Simulation summary

2H-MoS2 (space group P63/mmc), N on S's site next to N on S's site, 2H polytype, at the measured lattice, charge 0, atom: S with 3 Mo at 2.40 Å, 5.3 Å from the defect | r2SCAN ΔSCF (remark: such values missed their lab check, which had only other elements) | core-level S 2p binding-energy shift (relative to the perfect crystal): 0.00 eV | initial-state part of the S 2p shift (relative to the perfect crystal): 0.00 eV | final-state (screening) part of the S 2p shift (relative to the perfect crystal): 0.00 eV
monoclinic HfO2 (space group P2_1/c), N_O–S_O center, charge -1, on the O site with 3 Hf at 2.04 to 2.14 Å and the O site with 4 Hf at 2.14 to 2.25 Å, atom: S with 5 Hf at 2.37 to 3.18 Å and 8 O at 2.67 to 3.01 Å, part of the defect | HSE06 ΔSCF on r2SCAN geometries (remark: such values missed their lab check, which had only other elements) | core-level S 2p binding-energy shift (relative to S on O's site at charge 0): -0.19 eV
α-quartz SiO2 (space group P3_221), Ge_Si–S_O center, charge 0, atom: S with 1 Si at 2.08 Å and 1 Ge at 2.14 Å, part of the defect | r2SCAN ΔSCF (remark: such values missed their lab check, which had only other elements) | core-level S 2p binding-energy shift (relative to S on O's site at charge 0): 0.32 eV | initial-state part of the S 2p shift (relative to S on O's site at charge 0): 0.50 eV | final-state (screening) part of the S 2p shift (relative to S on O's site at charge 0): -0.18 eV
Si, S_Si–Te_Si center, charge +2, atom: S with 3 Si at 2.28 to 2.29 Å, part of the defect | PBEsol ΔSCF on r2SCAN geometries (remark: such values missed their lab check, which had only other elements; one k-point can split like atoms by about 0.3 eV; less sure, as charge may have moved towards the hole) | core-level S 2p binding-energy shift (relative to S on Si's site at charge 0): 0.39 eV
tungstenite (WS2) (space group P6_3/mmc), C_S–H_i center, 2H polytype, at the measured lattice, charge -1, atom: S with 3 W at 2.40 Å and 1 C at 2.77 Å, 2.8 Å from the defect | PBEsol ΔSCF on r2SCAN geometries (remark: such values missed their lab check, which had only other elements) | core-level S 2p binding-energy shift (relative to the perfect crystal): -0.54 eV
ZnO, Na_Zn–S_O center, charge +3, atom: S with 2 O at 1.63 Å, 1 Zn at 2.38 Å and 1 Na at 2.65 Å, part of the defect | r2SCAN ΔSCF (remark: such values missed their lab check, which had only other elements) | core-level S 2p binding-energy shift (relative to S on O's site at charge 0): 5.02 eV | initial-state part of the S 2p shift (relative to S on O's site at charge 0): 4.76 eV | final-state (screening) part of the S 2p shift (relative to S on O's site at charge 0): 0.26 eV
amorphous Al2O3 on monolayer MoS2, S atom (bonded to 1 O at 1.53 Å and 3 Mo at 2.37 to 2.39 Å; 1.5 Å from the defect's centre; 1.3 Å into the monolayer MoS2 from the interface) at an O dangling bond (backed by one Al) (charge +1; 0.2 Å into the amorphous Al2O3 from the interface) in a stack | HSE06 ΔSCF on HSE06+D3(BJ) geometries (remark: atoms' shifts narrowly missed their lab check; one small model of the interface; atoms move off their sites) | core-level S 2p binding-energy shift (relative to the mean line inside the monolayer MoS2 without the defect): 3.07 eV